Simulation summary

ωB97M-V//ωB97X-D3(BJ) gives gaseous Ir(SiClF2)Cl2 (remark: the singlet is spin-contaminated, so the true gap may be twice this; strong spin-orbit coupling is left out) a S–T gap (E_singlet − E_triplet) of 18.3 kJ/mol.
r2SCAN + T-matrix predicts that W on C's site in 4H-SiC (P63mc) (4H polytype, hexagonal (h) C site, neutral, W relaxed off the site, like an interstitial beside a vacancy) (remark: not checked against measurements) has a lowest resonance frequency of phonon scattering from scattering phase shifts, sharp and broad resonances alike of 3.8 THz.
r2SCAN with half a core hole gives an O atom (neighbours Ga at 1.87 Å (which has 4 O), Ga at 1.90 Å (5 O), Zn at 2.00 Å (4 O)) in amorphous mixed oxide of indium, gallium and zinc in the atomic proportions 1:4:1 (quenched structure 4, no defects, broadening of 1 eV, energy axis shifted so the ZnO peak matches experiment) (remark: such values missed their lab check; a learned potential made the glass) a leading-edge position of the O K-edge XAS at σ_abs = 0.25 Mb of 532.75 eV, an E_centroid (O K-edge XAS, 528–548 eV) of 539.05 eV, an O K-edge XANES peak energy (peak 1 of 3) of 535.4 eV, an O K-edge photoabsorption peak location (no. 2 of 3) of 538.6 eV and an energy of the 3rd of 3 absorption maxima at the oxygen K edge of 545.0 eV.
r2SCAN+rVV10 gives the etch step (*N)2(*NH)Si(NH2) + HF(g) + HF(g) → (*N)2(*NH)SiF + HF(g) + NH3(g) (HF replacing NH2, with a second HF as the proton's relay) on a-Si₃N₄ with 4.3 NH₂/nm² and 4.3 NH/nm² (surface Si with pre-reaction bonds to N of 1.71, 1.71, 1.81 and 1.85 Å, of which the 1.71 Å one breaks, lateral cell area 1.16 nm²) (remark: one patch of a glass that a learned potential made; one site of one small amorphous model; the surface is metastable, as it has a lower form) an E_HOMO − E_vac of the slab before reaction of -4.52 eV and a vacuum-aligned LUMO level of the starting slab of -0.78 eV.